We ran r2SCAN+SOC on tetragonal PbSe2Sn [P4/mmm] (remark: doubtful: the cell and its end members may not have kept one structure) and found that its ΔH_mix relative to SnSe (Fm-3m) and PbSe (Fm-3m) is 5.126 meV/atom.

When cubic Pb3Se4Sn [Pm-3m] is calculated with GGA-PBE (remark: doubtful: the cell and its end members may not have kept one structure), the ΔH_mix relative to SnSe (Fm-3m) and PbSe (Fm-3m) is 3.754 meV/atom.